La2YLuO6 (lanthanum yttrium lutetium oxide) (P-6m2, No. 187) / SevenNet-l3i5+D3(BJ) (machine-learned potential) / Hill shear modulus: 34.57 GPa / polycrystalline Young's modulus (Hill): 92.93 GPa / elastic constant C11: 128.2 GPa / elastic constant C12: 87.95 GPa / elastic constant C13: 43.70 GPa / elastic constant C33: 318.2 GPa
Ag2CuRbTeSe (Cm, No. 8) / MACE-MPA-0 (machine-learned potential) / transverse elastic wave velocity in the polycrystal: 1.153 km s⁻¹ / Debye temperature ΘD from the average sound velocity: 118.4 K